First-principles data

Sc5SiS4 [I4/m] by r²SCAN → mass per unit volume 3.458 g cm⁻³, average nearest-neighbor distance 2.611 Å, cell parameter a 8.338 Å, lattice parameter c 5.265 Å, avg. distance from S to its 6 NNs 2.641 Å
Cd3ZnSeTe3 [Pmm2], Sb substituting for Cd (next to 1 Se and 3 Te), 1 in 12 by CAM-B3LYP → theoretical highest occupied to lowest unoccupied eigenvalue gap 3.183 eV, net spin magnetisation per cell 1 μ_B, largest atomic spin magnetic moment 0.461 μ_B
BaIn3Bi [I4mm], (100) surface, 9.8 Å film by GGA-PBEsol (remark: doubtful: the cells may differ in a second way, such as a distortion that only some of them made, so their differences needn't come from the stated change) → density of states within about 0.2 eV of the Fermi energy 0.452 states/eV per atom
Sc$_{2}$Ga$_{3}$AlN$_{6}$ [Cmmm, no. 65] by r²SCAN → m$_{e}$* 0.27 mₑ
In$_{2}$MnTeO$_{8}$ [Cmmm, no. 65] by HISS → theoretical bandgap 2.81 eV
Zn$_{2}$ZrF$_{8}$ [C2/m, no. 12] by GGA-PBEsol → cell volume per atom 12.7 Å^3/atom
ordered Mg$_{0.4}$Cd$_{0.6}$S$_{0.8}$Se$_{0.2}$ [Imm2, no. 44] by GGA-PBEsol → m$_{e}$* 0.17 mₑ
Rb2PdO2 [Immm], N substituting for O, 1 in 14 by HSE → ΔE$_{sub}$ 3.72 eV
hexagonal Fe$_{3}$Sn, Si incorporated on the Sn sublattice (SiSn), 16.7% Si by r²SCAN → cell parameter a 5.416 Å, lattice parameter c 4.324 Å, mean distance between the dopant and its 12 nearest neighbours 2.627 Å, relative variation of the volume per atom -2.923 %
Ru3Rh [Imm2], (100) surface, 8.1 Å film by optB88-vdW → density of states within about 0.2 eV of the Fermi energy 1.547 states/eV per atom
ordered Mg$_{0.5}$Cd$_{0.25}$Hg$_{0.25}$Te [Amm2, no. 38], neutral missing Mg atom (VMg), 32-atom cell by GGA-PBEsol (remark: doubtful: the moment doesn't fit the electron count, so bands are partly filled on this k-mesh) → net spin magnetisation per cell 0.654 μ_B, largest atomic spin magnetic moment 0.087 μ_B
Ti$_{5}$NbC$_{3}$N$_{3}$ [P3m1, no. 156], O incorporated on the N sublattice (ON) (site 3 of 3), 1 in 12 by r²SCAN → density of states within about 0.4 eV of the Fermi energy 0.327 states/eV per atom
La2AlSi [Amm2], (010) surface, 9.0 Å film by HISS+SOC (remark: doubtful: it includes the strain energy of another functional's geometry) → γ$_{surf}$ 1.19 J m-2
PuRu$_{2}$Si$_{2}$ [I4/mmm, no. 139], Hf incorporated on the Pu sublattice (HfPu), 1 in 5 by LDA (remark: doubtful: it includes the strain energy of another functional's geometry) → ΔE$_{sub}$ -0.10 eV
(100)-oriented Ag$_{2}$GeSTe$_{2}$ surface [Cmc2$_{1}$, no. 36], 19.5 Å film by LDA (remark: doubtful: it includes the strain energy of another functional's geometry) → γ$_{surf}$ 0.22 J m-2
α-titanium [P6$_{3}$/mmc, no. 194] by LAK → density of states within about 0.4 eV of the Fermi energy 1.079 states/eV per atom
(100)-oriented ZrCoGe surface [Pnma, no. 62], 13.0 Å film by r2SCAN+rVV10 → γ$_{surf}$ 2.46 J m-2
TiCo [Pnma], (100) surface, 13.0 Å film by r²SCAN → γ$_{surf}$ 2.47 J m-2
δ′-dititanium nitride [I4$_{1}$/amd, no. 141], Ag incorporated on the Ti sublattice (AgTi), 1 in 20 by HSE → ΔE$_{sub}$ 3.98 eV
MgSnO$_{2}$ [Aem2, no. 39], neutral missing O atom (VO) (5-fold site), 32-atom cell by HSE06+D3(BJ) → theoretical maximum bandgap in the neighbourhood of the Fermi energy 1.275 eV, theoretical highest occupied to lowest unoccupied eigenvalue gap 1.275 eV
CaMg4Au2 [P42/mnm], Sr substituting for Ca, 1 in 4 by r²SCAN → density of states within about 0.4 eV of the Fermi energy 0.382 states/eV per atom
Zr$_{2}$In$_{9}$ [P-3, no. 147], neutral missing In atom (VIn) (11-fold site), 33-atom cell by mBEEF → density of states within about 0.4 eV of the Fermi energy 0.396 states/eV per atom
Zr$_{3}$GeO$_{8}$ [I-42m, no. 121], Li incorporated on the Zr sublattice (LiZr) (8-fold site), 1 in 6 by optB86b-vdW → net spin magnetisation per cell 3 μ_B, largest atomic spin magnetic moment 0.442 μ_B
In$_{3}$Ga$_{3}$As$_{2}$Sb$_{4}$ [Pmm2, no. 25], B incorporated on the Ga sublattice (BGa) (site 1 of 3), 1 in 6 by r²SCAN → ΔE$_{sub}$ 1.90 eV
MgPd$_{8}$ [I4/mmm, no. 139] by EAM (force field) → C44 59.12 GPa, polycrystalline Poisson's ratio ν (Hill average) 0.393, longitudinal sound velocity v$_{l}$ (polycrystalline) 4.483 km/s, polycrystalline transverse sound velocity 1.886 km/s, Θ$_{D}$ (elastic) 255.8 K
K2AgVS4 [C2/c], neutral S interstitial, 32-atom cell, from the pure elements by PET-OMAD-S (machine-learned potential) → formation energy 0.83 eV
TaSn3S4Se4 [Pm], sheet, 2 layers by r2SCAN+D3(BJ) → average nearest-neighbor distance 2.544 Å, height difference Δz between the highest and lowest atoms 9.275 Å, average layer spacing d$_{avg}$ 6.076 Å
ordered In$_{0.5}$Al$_{0.5}$Se$_{0.375}$S$_{0.625}$ [Pm, no. 6] by LDA (remark: doubtful: it includes the strain energy of another functional's geometry) → alloy formation enthalpy from the Pnma parent compounds InAlS$_{2}$ and InAlSe$_{2}$ 12.58 meV atom⁻¹
(001)-oriented MoRh$_{2}$ surface [Pnma, no. 62], 12.3 Å film by GGA-PBEsol → work function Φ 4.37 eV
LiNbO3-type zinc metagermanate, Re incorporated on the Ge sublattice (ReGe), 1 in 8 by N12 (remark: doubtful: differences from other cells or methods may come from unequal k-meshes, smearings or other settings) → largest atomic spin magnetic moment 2.115 μ_B
HBiSe$_{2}$O$_{6}$ [Cc, no. 9], nanosheet, 1 layer by r2SCAN+D3(BJ) → cleaving energy 0.32 J m-2
Pt$_{14}$BiSi$_{20}$ [P1, no. 1], close pair by r²SCAN → density of states within about 0.4 eV of the Fermi energy 0.253 states/eV per atom